DFT results

## AlCo2Ta (space group Fm-3m)
hybrid DFT (HSE06) results
remark: without LO-TO splitting
highest zone-center phonon frequency: 317 cm-1

## Cd3Mg4O7 (space group I4/mmm)
DFT (r2SCAN) results
remark: without LO-TO splitting
highest zone-center phonon frequency: 680 cm-1

## La2O2Se (space group I4/mmm)
DFT (PBEsol) results
remark: without LO-TO splitting
highest zone-center phonon frequency: 451 cm-1

## AlNiMoNb (space group F-43m)
DFT (PBEsol) results
remark: without LO-TO splitting
highest zone-center phonon frequency: 299 cm-1